Simulation summary

SnGe2Te3 (P3m1), temperature: 900, bands: hse06, carriers: electrons, doping: 19
functional: strained cells' levels (r²SCAN, without spin-orbit coupling)
deformation potential constant E1 for electrons: 3.1 eV

half-Heusler MgNiBi
functional: r²SCAN+rVV10
incompressibility: 81 GPa

gamma-molybdenum monocarbide, wavelength: 1240, thickness: 10
functional: r²SCAN, for the best-conducting or the mean polarisation
remark: above a zero of ε1 at 0.84 eV that is too damped to count
lowest plasmon energy ħω_p (highest-conductivity or averaged polarization): 14.92 eV

(100) cristobalite-type boron arsenate surface
functional: r2SCAN
ionization energy: 9.03 eV

AgHgZn (I4mm, No. 107)
functional: r²SCAN+rVV10
spin polarization P of the electric current (P < 0 for minority spin): 0.00 %
√⟨v_F²⟩: 14.11 10⁵ m/s
lowest plasma frequency ωp along any direction: 6.98 eV
ρλ product: 10.9 10⁻¹⁶ Ω m²
best-axis resistivity scaling figure of merit ρ0 × λ: 9.8 10⁻¹⁶ Ω m²
ρλ along the worst axis: 14.1 10⁻¹⁶ Ω m²

CaAlSiH (P3m1, No. 156)
functional: HSE06
HSE06 Raman efficiency of the most intense line above 50 cm⁻¹: 1815.2 10⁻⁹ per cm and steradian
total Raman dS/dΩ (HSE06, non-LO modes with ω > 50 cm⁻¹): 4919.2 10⁻⁹ per cm and steradian
fraction of the total integrated Raman intensity in the strongest peak (HSE06): 37 %
ω_max(Γ) in HSE06 without LO-TO splitting: 1286 1/cm

PtSnO4 (I41md, No. 109)
functional: r2SCAN
BTE-calculated LTC along the a axis at 300 K using r2SCAN: 16.69 W m⁻¹ K⁻¹
b-axis lattice thermal conductivity at 300 K from the Boltzmann transport equation with r2SCAN: 16.69 W m⁻¹ K⁻¹
lattice thermal conductivity along [001] at 300 K obtained by solving the BTE with r2SCAN force constants: 25.08 W m⁻¹ K⁻¹
Λ50 at 300 K (phonon BTE, r2SCAN): 59.3 nm
average lattice thermal conductivity κL at 300 K without isotope scattering (Boltzmann transport equation, r2SCAN): 19.82 W m⁻¹ K⁻¹
proportion of heat-carrying phonon scattering due to four-phonon interactions in an r2SCAN BTE calculation at 300 K: 15.5 %

C22H3 (P-1, No. 2)
functional: HSE06
theoretical band gap: 0.33 eV

Li3Ba2AgTe4 (Pmc21)
functional: r2SCAN
average volume per atom: 29.6 Å³ per atom

Cd2Si2AsP3 (C2), (30-1) surface
functional: r2SCAN
surface formation energy: 0.77 J m⁻²

silicon disulfide (P42/mcm, No. 132)
functional: HSE06
magnetization M: 0.00 μ_B/atom

La4Si2O7Te3 (I41/amd)
functional: r²SCANh
magnetization M: 0.00 μ_B/atom